formula & system & method & remark & result \\
\hline
SiO$_2$(101) (α-cristobalite, 4.9 single silanols/nm²) & band of the Si-O stretch of OH bonded to Si (mixed with the bend of OH bonded to Si; motion of the slab's own bonds; the higher in wavenumber of 2 such; 3 modes per cell) at the reacting site after the step O-H* + HfCp2Me2 → O-Hf(C5H5)2Me* + CH4, 1.6 nm² cell & rev-vdW-DF2 & such values missed their lab check in r2SCAN+rVV10; the product may have lower forms & intensity-weighted centroid of the harmonic frequencies 960 cm⁻¹ \\
H-terminated Si(100)-(2×1) (one H per dimer atom) & band of the C-C stretch of CH bonded to two C and Hf (mixed with the bend of CH bonded to two C and Hf; the 2nd highest in wavenumber of 3 such; 5 modes per cell) at the reacting site after the step Si-H* + Hf(MeCp)2Me(OMe) → Si-Hf(MeCp)2(OMe)* + CH4, 1.2 nm² cell & PBEsol & the product may have lower forms & intensity-weighted centroid of the harmonic frequencies 1380 cm⁻¹ \\
a-InGaZnO$_4$ terminated by OH at an areal density of 6.9 nm⁻² & band of the rock of CH3 bonded to Sn (the higher in wavenumber of 2 such; 2 modes per cell) at the reacting site after the step O-SnMe3* + H2O → O-SnMe2(OH)* + CH4 (earlier: SnMe4 binds at O-H and loses Me as CH4), 1.2 nm² cell & PBEsol & such values missed their lab check in r2SCAN+rVV10; one small patch, and a learned potential made the glass; another conformer than in r2SCAN+rVV10; the product may have lower forms & intensity-weighted centroid of the harmonic frequencies 794 cm⁻¹ \\
β-Si$_3$N$_4$(0001) surface terminated with 6.0 NH$_2$ and 6.0 NH per nm² & band of the symmetric N-C stretch of CH3 bonded to N (one mode per cell) at the reacting site after the step N-Hf(NH2)(NMe2)2* + NH3 → N-Hf(NH2)2(NMe2)* + HNMe2 (earlier: Hf(NMe2)4 binds at N-H and loses NMe2 as HNMe2, then NH3 replaces the grafted group's NMe2 with NH2, releasing HNMe2), 1.5 nm² cell & PBEsol & such values missed their lab check in r2SCAN+rVV10; another conformer than in r2SCAN+rVV10; the product may have lower forms & harmonic frequency 972 cm⁻¹ \\
Mo(110)-(2×1)-O surface, 0.5 ML O in threefold hollows & band of the up-and-down vibration of H bonded to three Mo (mixed with the in-plane vibration of H bonded to three Mo; 2 modes per cell) at the reacting site after the step H2 → H* + H* (H2 dissociates at a bond to H), 1.1 nm² cell & r2SCAN+rVV10 & such values missed their lab check in r2SCAN+rVV10; the product may have lower forms & intensity-weighted centroid of the harmonic frequencies 1340 cm⁻¹; harmonic frequency with H replaced by D 948 cm⁻¹ \\